When an O atom (bonded to 2 In and 2 Zn; 2.51 Å from the defect) at interstitial H (charge -1; as H on metal; nearest metals Zn at 1.7 Å, In at 1.9 Å, Zn at 3.0 Å, Ga at 3.3 Å and Ga at 3.5 Å) in a-InGaZnO₄ at a low density of 5.53 g/cm³ is calculated with r2SCAN (remark: such values missed their lab check; a learned potential made the glass; usually not the lowest form at this charge), the quadrupole coupling C_Q of ¹⁷O is -2.36 MHz and the field-gradient asymmetry η is 0.59.